Calculated properties

Compound & Space group & Theory & Result \\
\hline
NiPSe & Pmn2$_1$ & DFT-r2SCAN & mean Bader charge (Ni) 0.33 e; mean Bader charge (P) -0.01 e; mean Bader charge (Se) -0.32 e \\
Ca$_2$Pd$_3$As & R$\bar{3}$m & DFT-r2SCAN & mean Bader charge (Ca) 1.36 e; mean Bader charge (Pd) -0.72 e; mean Bader charge (As) -0.58 e \\
TaPt$_{12}$Al$_3$ & P4/mmm & DFT-r2SCAN & mean Bader charge (Ta) 1.88 e; mean Bader charge (Pt) -0.69 e; mean Bader charge (Al) 2.12 e \\
Sc$_3$Ru$_2$PdSn$_3$ & P$\bar{6}$2m & DFT-r2SCAN & mean Bader charge (Sc) 1.54 e; mean Bader charge (Ru) -1.46 e; mean Bader charge (Pd) -1.09 e; mean Bader charge (Sn) -0.21 e \\
Y$_3$Ir$_2$Si$_4$ & C2/m & DFT-r2SCAN & mean Bader charge (Y) 1.65 e; mean Bader charge (Ir) -1.94 e; mean Bader charge (Si) -0.27 e \\
SrCa$_5$Sb$_4$ & C2/m & r2SCAN+rVV10 & mean Bader charge (Sr) 1.38 e; mean Bader charge (Ca) 1.39 e; mean Bader charge (Sb) -2.08 e \\
K(H2S)(SH) & Cmc21 & r2SCAN+rVV10 & mean Bader charge (K) 0.84 e; mean Bader charge (H) 0.04 e; mean Bader charge (S) -0.48 e \\
D03 Fe$_3$Ga & - & DFT-r2SCAN & mean Bader charge (Fe) 0.02 e; mean Bader charge (Ga) -0.07 e \\
KSrGeCl$_5$ & C2/c & r2SCAN+rVV10 & mean Bader charge (K) 0.88 e; mean Bader charge (Sr) 1.63 e; mean Bader charge (Ge) 1.16 e; mean Bader charge (Cl) -0.73 e \\
YZr2In & Cmcm & DFT-r2SCAN & mean Bader charge (Y) 1.57 e; mean Bader charge (Zr) 0.31 e; mean Bader charge (In) -2.03 e \\
Nb$_6$Mn$_5$Ru & Immm & DFT-r2SCAN & mean Bader charge (Nb) 0.82 e; mean Bader charge (Mn) -0.68 e; mean Bader charge (Ru) -1.49 e \\
TaCrSi2 & Pbam & DFT-r2SCAN & mean Bader charge (Ta) 1.10 e; mean Bader charge (Cr) 0.30 e; mean Bader charge (Si) -0.70 e \\